We ran r2SCAN meta-GGA on YPt2Ag (space group I4/mmm) and found that its interband ε2 (0.5 eV) is 1.5, its interband ε2 (0.75 eV) is 9.5, its interband ε2 (1 eV) is 14, its interband ε2 (1.25 eV) is 24, its interband ε2 (1.5 eV) is 27 and its interband ε2 (2 eV) is 26.

When Ti6Ni16Si7 G-phase is calculated with r2SCAN meta-GGA, the interband ε2 (3 eV) is 16 and the interband ε2 (5 eV) is 7.5.

We ran r2SCAN meta-GGA on TaV2Sb (space group No. 131) and found that its interband ε2 (0.5 eV) is 72, its interband ε2 (0.75 eV) is 54, its interband ε2 (1 eV) is 47, its interband ε2 (1.25 eV) is 37, its interband ε2 (1.5 eV) is 36 and its interband ε2 (2 eV) is 32.

When La3Mg4Rh4 (space group Immm) is calculated with r2SCAN meta-GGA, the interband ε2 (0.5 eV) is 66, the interband ε2 (0.75 eV) is 47, the interband ε2 (1 eV) is 34, the interband ε2 (1.25 eV) is 31, the interband ε2 (1.5 eV) is 26 and the interband ε2 (2 eV) is 25.

We ran r²SCAN+U on YCu3Ni4O12 (space group No. 204) and found that its interband ε2 (3 eV) is 6.9 and its interband ε2 (5 eV) is 3.5.

When YZr5N6 (space group No. 12) is calculated with r2SCAN meta-GGA, the interband ε2 (0.5 eV) is 58, the interband ε2 (0.75 eV) is 13, the interband ε2 (1 eV) is 5.0, the interband ε2 (1.25 eV) is 2.4, the interband ε2 (1.5 eV) is 1.4 and the interband ε2 (2 eV) is 0.58.

When BaGaSn (space group No. 194) is calculated with r2SCAN meta-GGA, the interband ε2 (3 eV) is 14 and the interband ε2 (5 eV) is 7.1.

When Hf4IrPd (space group P4/mcc) is calculated with r2SCAN meta-GGA, the interband ε2 (3 eV) is 11 and the interband ε2 (5 eV) is 9.3.

When Y4MgAl12 (space group No. 229) is calculated with r2SCAN meta-GGA, the interband ε2 (3 eV) is 15 and the interband ε2 (5 eV) is 6.7.

We ran r2SCAN meta-GGA on SrAg3In (space group Cm) and found that its interband ε2 (0.5 eV) is 56, its interband ε2 (0.75 eV) is 52, its interband ε2 (1 eV) is 43, its interband ε2 (1.25 eV) is 39, its interband ε2 (1.5 eV) is 27 and its interband ε2 (2 eV) is 13.

We ran r2SCAN meta-GGA on Ti4ON (space group I41md) and found that its interband ε2 (0.5 eV) is 40, its interband ε2 (0.75 eV) is 31, its interband ε2 (1 eV) is 22, its interband ε2 (1.25 eV) is 21, its interband ε2 (1.5 eV) is 21 and its interband ε2 (2 eV) is 20.

We ran r2SCAN meta-GGA on Cu8Au2Si (space group No. 12) and found that its interband ε2 (3 eV) is 8.4 and its interband ε2 (5 eV) is 5.9.

We ran r2SCAN meta-GGA on Ti2CoCu (space group P4/mmm) and found that its interband ε2 (0.5 eV) is 63, its interband ε2 (0.75 eV) is 50, its interband ε2 (1 eV) is 26, its interband ε2 (1.25 eV) is 16, its interband ε2 (1.5 eV) is 14 and its interband ε2 (2 eV) is 13.

When NiPd3Se4 (space group P42/m) is calculated with r2SCAN meta-GGA, the interband ε2 (0.5 eV) is 5.0, the interband ε2 (0.75 eV) is 12, the interband ε2 (1 eV) is 16, the interband ε2 (1.25 eV) is 20, the interband ε2 (1.5 eV) is 22 and the interband ε2 (2 eV) is 18.

When V2Ni6Cu (space group P42/mnm) is calculated with r2SCAN meta-GGA, the interband ε2 (3 eV) is 21 and the interband ε2 (5 eV) is 6.0.

We ran r2SCAN meta-GGA on ScMg6Ag (space group No. 123) and found that its interband ε2 (0.5 eV) is 92, its interband ε2 (0.75 eV) is 55, its interband ε2 (1 eV) is 55, its interband ε2 (1.25 eV) is 45, its interband ε2 (1.5 eV) is 33 and its interband ε2 (2 eV) is 20.

We ran r2SCAN meta-GGA on TaP3 (space group No. 44) and found that its interband ε2 (3 eV) is 18 and its interband ε2 (5 eV) is 19.

We ran r2SCAN meta-GGA on Ca3Cu3Al8 (space group C2/m) and found that its interband ε2 (0.5 eV) is 55, its interband ε2 (0.75 eV) is 48, its interband ε2 (1 eV) is 42, its interband ε2 (1.25 eV) is 34, its interband ε2 (1.5 eV) is 34 and its interband ε2 (2 eV) is 25.

When ErPtGa (space group No. 62) is calculated with r2SCAN meta-GGA, the interband ε2 (0.5 eV) is 68, the interband ε2 (0.75 eV) is 55, the interband ε2 (1 eV) is 39, the interband ε2 (1.25 eV) is 23, the interband ε2 (1.5 eV) is 17 and the interband ε2 (2 eV) is 12.

When Pd12CuAl3 (space group P4/mmm) is calculated with r2SCAN meta-GGA, the interband ε2 (3 eV) is 12 and the interband ε2 (5 eV) is 6.0.

When La2MgIr4Sn3 (space group No. 115) is calculated with r2SCAN meta-GGA, the interband ε2 (0.5 eV) is 39, the interband ε2 (0.75 eV) is 33, the interband ε2 (1 eV) is 28, the interband ε2 (1.25 eV) is 21, the interband ε2 (1.5 eV) is 19 and the interband ε2 (2 eV) is 20.

When Sr2Pt4ZnGa3 (space group No. 115) is calculated with r2SCAN meta-GGA, the interband ε2 (0.5 eV) is 62, the interband ε2 (0.75 eV) is 64, the interband ε2 (1 eV) is 37, the interband ε2 (1.25 eV) is 25, the interband ε2 (1.5 eV) is 17 and the interband ε2 (2 eV) is 13.

We ran r2SCAN meta-GGA on V3Mo2Ru (space group Cmmm) and found that its interband ε2 (0.5 eV) is 70, its interband ε2 (0.75 eV) is 48, its interband ε2 (1 eV) is 45, its interband ε2 (1.25 eV) is 42, its interband ε2 (1.5 eV) is 37 and its interband ε2 (2 eV) is 33.

We ran r2SCAN meta-GGA on SrPdGa (space group P-6m2) and found that its interband ε2 (0.5 eV) is 49, its interband ε2 (0.75 eV) is 15, its interband ε2 (1 eV) is 9.2, its interband ε2 (1.25 eV) is 18, its interband ε2 (1.5 eV) is 18 and its interband ε2 (2 eV) is 5.8.

We ran r2SCAN meta-GGA on Ti6BP2 (space group No. 189) and found that its interband ε2 (0.5 eV) is 47, its interband ε2 (0.75 eV) is 41, its interband ε2 (1 eV) is 38, its interband ε2 (1.25 eV) is 36, its interband ε2 (1.5 eV) is 33 and its interband ε2 (2 eV) is 24.

We ran r2SCAN meta-GGA on PdPtAu6 (space group No. 123) and found that its interband ε2 (0.5 eV) is 7.3, its interband ε2 (0.75 eV) is 6.5, its interband ε2 (1 eV) is 17, its interband ε2 (1.25 eV) is 21, its interband ε2 (1.5 eV) is 20 and its interband ε2 (2 eV) is 13.

We ran r2SCAN meta-GGA on ScPdSn (space group No. 189) and found that its interband ε2 (0.5 eV) is 5.3, its interband ε2 (0.75 eV) is 18, its interband ε2 (1 eV) is 35, its interband ε2 (1.25 eV) is 28, its interband ε2 (1.5 eV) is 21 and its interband ε2 (2 eV) is 22.

We ran r2SCAN meta-GGA on Sc2Mg2PtCuZn2 (space group No. 115) and found that its interband ε2 (3 eV) is 9.2 and its interband ε2 (5 eV) is 8.1.

When Zr8Rh3Cu (space group No. 123) is calculated with r2SCAN meta-GGA, the interband ε2 (0.5 eV) is 90, the interband ε2 (0.75 eV) is 59, the interband ε2 (1 eV) is 41, the interband ε2 (1.25 eV) is 30, the interband ε2 (1.5 eV) is 27 and the interband ε2 (2 eV) is 27.

When PdPt15Zn4 (space group No. 123) is calculated with r2SCAN meta-GGA, the interband ε2 (3 eV) is 13 and the interband ε2 (5 eV) is 4.7.

We ran r2SCAN meta-GGA on WNi4Pt (space group No. 216) and found that its interband ε2 (0.5 eV) is 83, its interband ε2 (0.75 eV) is 93, its interband ε2 (1 eV) is 74, its interband ε2 (1.25 eV) is 63, its interband ε2 (1.5 eV) is 43 and its interband ε2 (2 eV) is 38.

When TbPt2Ge2 (space group P4/nmm) is calculated with r2SCAN meta-GGA, the interband ε2 (0.5 eV) is 49, the interband ε2 (0.75 eV) is 35, the interband ε2 (1 eV) is 29, the interband ε2 (1.25 eV) is 22, the interband ε2 (1.5 eV) is 19 and the interband ε2 (2 eV) is 13.